Compound, Symmetry, Case, Theory, Remark, Result
4H-carborundum, P63mc, "nearest-neighbor C_i–C_i pair, 4H host, defect with charge 0 and Cs point-group symmetry", HSE06 at r2SCAN's lattice, -, d_min(C–C) at the defect 1.350 Å
Si0.5Ge0.5(100)-2×1 surface with one chlorine atom bonded to each end of every dimer, -, "SiHCl3 adsorbed, simulation cell cross-section 1.22 nm²", transition-state theory on optB88-vdW//r2SCAN+rVV10, not checked against measurements; one random arrangement of the alloy, log10 of the rate coefficient for molecular desorption in s⁻¹ at 150 °C 12.8
adsorbate-free β-Ga2O3(010), -, "surface O atom (bonded to Ga, and to Mo of the adsorbate; 0.4 Å above the adsorbate-free surface's top heavy atom) beside the adsorbed product of the step MoO2Cl2 → MoO2Cl* + Cl*, adsorption density 0.73 nm⁻²", r2SCAN on r2SCAN+rVV10 geometries, "the surface is metastable, as it has a lower form; the product may have lower forms", "ground-state Bader charge of O -1.13 e; O Bader charge (core-hole state, incl. hole charge) -0.72 e"
"Ru(0001), with a quarter layer of O in hcp hollows (2×2)", -, "surface Ru atom (bonded to 9 Ru, and to Cl of the adsorbate; 1.2 Å below the adsorbate-free surface's top heavy atom; one of 2 alike) beside intact adsorbed InCl3, coverage 0.99 per nm²", r2SCAN ΔSCF on r2SCAN+rVV10 geometries, "its lab check passed, but had no case like this; partly dissociated, with a bond stretched by over 18%; at best metastable, as a reacted form is lower", "Ru 3d5/2 binding energy (referenced to the Fermi level, calibrated to one measured line) 279.69 eV; Ru 3d5/2 core-level shift with respect to the substrate line -0.30 eV; Ru 3d5/2 BE shift from the substrate line (initial-state part only) -0.25 eV; final-state contribution to the Ru 3d5/2 core-level shift relative to the substrate peak -0.05 eV"
gas-phase dissociative electron attachment e⁻ + SiH2Ph → SiH2 + Ph⁻, -, -, r2SCAN-D4//ωB97X-D3(BJ), not checked against measurements, thermodynamic energy threshold E_thr at 0 K 2.55 eV
monoclinic HfO2, P21/c, "interstitial C, net spin 0 μB at charge +2 and 1 μB at charge +1", r2SCAN meta-GGA, such energies were too low in their lab check, "Eem for electron capture at q = +2 (vertical, if radiative) 0.61 eV; vertical excitation energy from the defect level to the CBM, initial charge state +1 3.45 eV"
α-cristobalite SiO2(101) with 4.9 single silanols per nm², -, "reaction O-H* + SiMe3(NC4H8) → O-SiMe3* + pyrrolidine (first ligand exchange), 1.63 nm² cell", ωB97M-V//r2SCAN+rVV10 with a CCSD(T) cluster correction, r2SCAN+rVV10 missed its lab check on barriers; a higher saddle may lie on the way; a lower path may exist; includes a rearrangement after desorption, "ΔE‡_overall, largest rise from any state to a subsequent one, desorption step included 0.45 eV"
TaN, P-6m2, "free-standing 0.43 nm diameter [2-1-10] nanowire, 4 atoms per repeat, as Ta2N2, 300 K, current along the wire", r2SCAN meta-GGA, "not checked against measurements; magnetic here, unlike the bulk, perhaps spuriously", ballistic conductance for a Fermi level shift of -0.2 eV 1.36 G₀; ballistic conductance for a Fermi level shift of -0.1 eV 1.47 G₀; ballistic conductance for a Fermi level shift of +0.1 eV 1.50 G₀; ballistic conductance for a Fermi level shift of +0.2 eV 1.49 G₀
polar orthorhombic (Pca21) Hf0.5Zr0.5O2 with uncompensated vacancies on 3.12% of the O sites, -, "(111) film at 0% biaxial strain, one quasi-random Hf16Zr16O62 cell", r2SCAN+rVV10, -, mean Born charge of hafnium 5.29 e; mean Born charge of zirconium 5.12 e; mean Born charge of oxygen -2.69 e
gas-phase dissociation AlH(SMe)⁺ → Al(SMe)⁺ + H, -, -, ωB97M-V//ωB97X-D3(BJ), not checked against measurements, dissociation energy at 0 K 3.11 eV
"intermediate in the aqueous cleavage of the In-O bond of In(OH)2(H2O)-OSn(OH)3 (a cluster model of an oxide of In, Ga, Zn or Sn, such as IGZO or ITO) by H3PO4", -, "3 further explicit waters, etchant at 1 mol/L, a path on which the metal first binds the new group; at this point: with the bond whole and a new group other than water on the metal", B3LYP-D4/C-PCM, -, In-O bond distance (bond to the leaving group) 2.167 Å
diamond cubic Si, Fd-3m, "interstitial Zr, charge 0, spin 1, about C3v symmetry, nucleus: Si with 4 Si at 2.33 to 2.35 Å, 4.54 Å from the atom with the most spin, mean of 6 alike", DD-PBE0 on HSE06 geometries, the ground state is unsure; not fully relaxed; the isotropic part lacks core polarization, isotropic hyperfine interaction with the ²⁹Si nucleus -9.85 MHz; ²⁹Si dipolar hyperfine coupling T (A∥ = a_iso + 2T) -0.12 MHz
W, Im-3m, Ti on W's site at the coherent twin boundary on (112), r2SCAN meta-GGA, -, "net atomic charge of Ti from Bader analysis, site nearest the fault plane 1.30 e; distance between titanium and its closest atom, for Ti on the site nearest the fault plane 2.757 Å; QTAIM charge of Ti at a site remote from the fault 1.28 e; Ti nearest-neighbour distance far from the fault plane 2.755 Å; relaxation volume at a bulk-like site far from the fault plane -0.4 Å³"
first intermediate in the aqueous cleavage of the Si-Si bond of Si(SiH3)(OH)2-SiH3 (a cluster model of silicon) by NH2O⁻, -, "3 further explicit waters, etchant at 1 mol/L, associative path; at this point: adduct", B3LYP-D4/C-PCM, -, silicon–silicon separation along the bond to the leaving group 2.367 Å
CNH2* → CNH* + H* on Si-terminated HfSi(210) (b < c < a), -, -, harmonic transition-state theory on rev-vdW-DF2, this method missed its lab check on barriers, "log10(kf/s⁻¹) at 200 °C 3.3; log10(kf/s⁻¹) at 300 °C 5.1; log10(kf/s⁻¹) at 400 °C 6.4; log₁₀(k_−1/s⁻¹), reverse step, per site with θ = 1 for each reacting adsorbate, T = 300 °C 5.1"
aqueous [Ru(OH)2(H2O)4]⁺, -, "octahedral, doublet", ωB97M-V/SMD//B3LYP-D4 with 12 explicit outer waters, -, average summed intrinsic atomic orbital charge of the outer-sphere waters 0.27 e